Simulation summary

At the HSE level, a Si vacancy with added 3 H near the interface of SiO2 on the polar faces of 4H-SiC (0.7 Å into the 4H-SiC from its (0001) silicon-face interface with SiO₂ (interface 1)) (remark: one site in one model) shows a spin-only total magnetic moment of the supercell, charge state -1 of 0.00 Bohr magnetons.